crystal  space group  theory  remark  hole conductivity effective mass (directional harmonic mean) [m0]
orthorhombic LaLuAl$_2$O$_6$  Imm2, #44  DFT-PBEsol  doubtful  0.996